DFT results

| formula | case | method | remark | result |
|---|---|---|---|---|
| [001] asymmetric tilt Σ5 (110)/(7-10) GB of fcc-Cu | - | r²SCAN | not checked against measurements; the cut leaves faces that lie above the crystal's plain ones | work of separation 2.83 J/m² |
| Σ9 (110) twist grain boundary in bcc W | - | RPBE | not checked against measurements | work of separation 4.77 J/m² |
| Σ93 (825)[11-2] symmetric tilt grain boundary in fcc Ir | - | r²SCAN | not checked against measurements | work of separation 4.59 J/m² |
| the bcc Mo(110) / 14.2 O atoms per nm² / bcc Mo(110) junction | listed from the bottom up, close-packed rows parallel | GGA-PBEsol | the same calculation in r2SCAN missed its lab check; an idealized interface | work of separation (at the weakest cut) 1.75 J/m² |